First-principles data

[rev-vdW-DF2] CsMgCuSe2 (Cmme) (remark: doubtful: it includes the strain energy of another functional's geometry): formation energy = -0.98 eV/atom
[HSEsol] Ti2Mg (C2/m): calculated band gap = 0.00 eV
[PET-OMAD-S (machine-learned potential)] Cu2HgSnSe2Te2 (Fmm2): lowest optical phonon at the zone centre (negative if imaginary) = 32.02 cm⁻¹, mean lattice thermal conductivity at 300 K = 1.638 W/(m K), mean lattice thermal conductivity at 300 K with a single isotope of each element = 1.647 W/(m K)
[RPA@r2SCAN] ScRhTe (F-43m): formation energy = -1.13 eV/atom